First-principles data

rVV10 gives La4Sb2S3 in P-3m1 a V/N of 32 Å^3/atom.
DFT (PBEsol) gives lanthanum monoxide (LaO) in Fm-3m, cubic (remark: doubtful) a D(E) averaged from about 0.4 eV below to about 0.4 eV above E_F of 0.410 states/eV per atom.